Computed values

Within r2SCAN+rVV10, cubic barium zirconate (100) with a β′-NbRu(101) overlayer is found to have a closest atomic contact across the interface of 2.09 angstrom and an interface dipole potential of 1.87 eV.